Calculated properties

## ordered Hf<sub>0.5</sub>Zr<sub>0.5</sub>O<sub>2</sub> [Pc], Al<sub>Hf</sub>-N<sub>O</sub>, polar orthorhombic phase, Hf and Zr in alternate (001) planes, charge +3, spin 1/2, on the O site with 2 Hf and 1 Zr at a mean 2.11 Å, about C1 symmetry, nucleus: Al with 4 O at 1.79 to 1.89 Å, 1 N at 1.94 Å, 1 Hf at 2.91 Å and 1 Zr at 2.93 Å, part of the defect, 1.94 Å from the atom with the most spin
hybrid DFT (HSE06) results
remark: the isotropic part lacks core polarization
²⁷Al principal hyperfine constant A<sub>ii</sub> (smallest in magnitude): 27.2 MHz
intermediate-magnitude principal value of the ²⁷Al hyperfine tensor: 27.8 MHz
²⁷Al principal hyperfine constant A<sub>ii</sub> (largest in magnitude): 43.0 MHz

## interstitial H in amorphous In-Sn oxide (In:Sn = 5:1), mean over samples, Fermi level at the conduction band minimum, against ½H2
DFT (r2SCAN) results
remark: a learned potential made the glass; not checked against measurements
E<sub>form</sub> (q = +1, most stable site): -1.88 eV
E<sub>form</sub> at the most stable site (q = -1, hydride only for q = -1): 1.28 eV

## C<sub>2</sub>H<sub>6</sub> adsorbed on fluorinated anatase TiO<sub>2</sub>(101), with 5.2 terminal F and 5.2 bridging F per nm², non-dissociative adsorption, θ = 0.86 nm⁻²
r2SCAN+rVV10 results
surface preparation energy (distortion to the adsorption geometry): 0.00 eV
adsorbate distortion energy: 0.00 eV
E<sub>int</sub> between the deformed adsorbate and surface: -0.22 eV
E<sub>ads</sub>,nl (nonlocal dispersion part of the adsorption energy): -0.16 eV

## clean CoSi<sub>2</sub>(111) with the surface stacking sequence Si/Co/Si, surface Si atom (bonded to 3 Co and 2 Si, and to I and Hf of the adsorbate; level with the adsorbate-free surface's top heavy atom; one of 2 alike) beside intact adsorbed HfI4, coverage 0.91 × 10¹⁴ cm⁻²
r2SCAN+rVV10 results
remark: at best metastable, as a reacted form is lower
min. Si-Co bond distance: 2.18 angstrom
maximum Si–Co bond length: 2.30 angstrom
shortest Si-Si bond distance: 2.56 angstrom
longest Si–Si bond length: 2.58 angstrom
Si(surface)-I(adsorbate) bond distance: 2.79 angstrom
Si(surface)-Hf(adsorbate) bond distance: 2.97 angstrom